First-principles data

Formula & Symmetry & System & Functional & Calculated E$_{gap}$ [eV] \\
\hline
Ti2Ag & I4/mmm & (001) surface, 5.9 Å film & PBE+rVV10L & 0.00 \\